second transition state in the aqueous cleavage of the Si-F bond of Si(OSiH3)3-F (a cluster model of fluorinated SiO2) by water (helped by F⁻), 3 further explicit waters, etchant at 1 mol/L, associative path; at this point: 2 H transfers by ωB97M-V/SMD//B3LYP-D4 -> Wiberg bond index of the Si–F bond to the leaving group 0.44, IAO-derived charge of the silicon center 1.89 e, IAO partial charge of the leaving fluorine atom -0.62 e
first intermediate in the aqueous cleavage of the Si-F bond of Si(OSiH3)2(OH)-F (a cluster model of fluorinated SiO2) by water (helped by HF), 3 further explicit waters, etchant at 1 mol/L, associative path; at this point: adduct by ωB97M-V/SMD//B3LYP-D4 -> Wiberg bond index of the Si–F bond to the leaving group 0.50, IAO-derived charge of the silicon center 1.92 e, IAO partial charge of the leaving fluorine atom -0.63 e
first transition state in the aqueous cleavage of the Si-F bond of Si(OH)F2-F by water, 3 further explicit waters, in pure water, associative path; at this point: Si-O forms by ωB97M-V/SMD//B3LYP-D4 -> Wiberg bond index of the Si–F bond to the leaving group 0.64, IAO-derived charge of the silicon center 2.08 e, IAO partial charge of the leaving fluorine atom -0.58 e, Wiberg bond order of the Si–O bond being formed 0.14
the first transition state in the aqueous cleavage of the Si-F bond of Si(OH)2F-F by acid hydrolysis with H3O⁺, 3 further explicit waters, etchant at 1 mol/L, associative path; at this point: Si-O forms by ωB97M-V/SMD//B3LYP-D4 -> Wiberg bond index of the Si–F bond to the leaving group 0.62, IAO-derived charge of the silicon center 2.06 e, IAO partial charge of the leaving fluorine atom -0.59 e, Wiberg bond order of the Si–O bond being formed 0.11
the second transition state in the aqueous cleavage of the Si-F bond of Si(OH)F2-F by OH⁻, 3 further explicit waters, etchant at 1 mol/L, associative path; at this point: Si-F breaks by ωB97M-V/SMD//B3LYP-D4 -> Wiberg bond index of the Si–F bond to the leaving group 0.13, IAO-derived charge of the silicon center 2.03 e, IAO partial charge of the leaving fluorine atom -0.69 e
Si(OH)3-F with aqueous solvation, starting structure, before any attack on the bond at the dash by ωB97M-V/SMD//B3LYP-D4 -> Wiberg bond index of the Si–F bond to the leaving group 0.62, IAO-derived charge of the silicon center 2.03 e, IAO partial charge of the leaving fluorine atom -0.59 e, HOMO energy -11.903 eV, orbital energy of the possibly diffuse LUMO 0.567 eV
second intermediate in the aqueous cleavage of the Si-F bond of SiF3-F by HO2⁻ (keeping its O-O bond), 3 further explicit waters, etchant at 1 mol/L, associative path; at this point: adduct by ωB97M-V/SMD//B3LYP-D4 -> Wiberg bond index of the Si–F bond to the leaving group 0.53, IAO-derived charge of the silicon center 1.98 e, IAO partial charge of the leaving fluorine atom -0.64 e
the third transition state in the aqueous cleavage of the Si-F bond of Si(OH)2F-F by acid hydrolysis with H3O⁺, 3 further explicit waters, etchant at 1 mol/L, associative path; at this point: Si-F breaks and H transfer by ωB97M-V/SMD//B3LYP-D4 -> Wiberg bond index of the Si–F bond to the leaving group 0.18, IAO-derived charge of the silicon center 1.99 e, IAO partial charge of the leaving fluorine atom -0.59 e
second transition state in the aqueous cleavage of the Si-F bond of Si(OH)3-F by water (helped by NH3), 3 further explicit waters, etchant at 1 mol/L, associative path; at this point: H transfer by ωB97M-V/SMD//B3LYP-D4 -> Wiberg bond index of the Si–F bond to the leaving group 0.50, IAO-derived charge of the silicon center 1.91 e, IAO partial charge of the leaving fluorine atom -0.66 e
second intermediate in the aqueous cleavage of the Si-F bond of Si(OSiH3)(OH)2-F (a cluster model of fluorinated SiO2) by acid hydrolysis with H3O⁺, 3 further explicit waters, etchant at 1 mol/L, associative path; at this point: adduct by ωB97M-V/SMD//B3LYP-D4 -> Wiberg bond index of the Si–F bond to the leaving group 0.49, IAO-derived charge of the silicon center 1.93 e, IAO partial charge of the leaving fluorine atom -0.66 e
second transition state in the aqueous cleavage of the Si-F bond of Si(SiH3)3-F (a cluster model of silicon after a halogen's etch) by OH⁻, no further explicit waters, etchant at 1 mol/L, associative path; at this point: Si-F breaks by ωB97M-V/SMD//B3LYP-D4 -> Wiberg bond index of the Si–F bond to the leaving group 0.12, IAO-derived charge of the silicon center 0.61 e, IAO partial charge of the leaving fluorine atom -0.80 e
the intermediate in the aqueous cleavage of the Si-F bond of Si(OSiH3)3-F (a cluster model of fluorinated SiO2) by acid hydrolysis with H3O⁺, 3 further explicit waters, etchant at 1 mol/L, associative path; at this point: adduct by ωB97M-V/SMD//B3LYP-D4 -> Wiberg bond index of the Si–F bond to the leaving group 0.53, IAO-derived charge of the silicon center 1.92 e, IAO partial charge of the leaving fluorine atom -0.61 e
second transition state in the aqueous cleavage of the Si-F bond of Si(OSiH3)3-F (a cluster model of fluorinated SiO2) by acid hydrolysis with H3O⁺, 3 further explicit waters, etchant at 1 mol/L, associative path; at this point: Si-F breaks and 2 H transfers by ωB97M-V/SMD//B3LYP-D4 -> Wiberg bond index of the Si–F bond to the leaving group 0.16, IAO-derived charge of the silicon center 1.93 e, IAO partial charge of the leaving fluorine atom -0.57 e
the second transition state in the aqueous cleavage of the Si-F bond of Si(OSiH3)3-F (a cluster model of fluorinated SiO2) by water (helped by NH4⁺), 3 further explicit waters, etchant at 1 mol/L, associative path; at this point: H transfer by ωB97M-V/SMD//B3LYP-D4 -> Wiberg bond index of the Si–F bond to the leaving group 0.47, IAO-derived charge of the silicon center 1.90 e, IAO partial charge of the leaving fluorine atom -0.62 e